w-AlN:Gd with Gd at 41.7% of cation sites, zero stress, one Al₂₈Gd₂₀N₄₈ special quasirandom structure (SQS)
functional: DFT-HSE06
remark: the same calculation in r2SCAN+rVV10 missed its lab check
optical permittivity perpendicular to c: 5.30
optical permittivity along c: 5.37

gaseous GeH2I⁺, singlet, cation of: iodogermyl radical
functional: ωB97X-D3(BJ)
zero-point energy: 0.424 eV

gas-phase dissociative ionization e⁻ + GaBr3(py) → GaBr2(py)⁺ + Br + 2 e⁻, py: pyridine
functional: ωB97M-V//ωB97X-D3(BJ)
remark: not checked against measurements
thermochemical threshold energy at 0 K: 9.72 eV

the gas-phase ion-pair formation e⁻ + AsH2I → AsH2⁺ + I⁻ + e⁻
functional: CCSD(T)//ωB97X-D3(BJ)
remark: not checked against measurements
thermochemical threshold energy at 0 K: 8.38 eV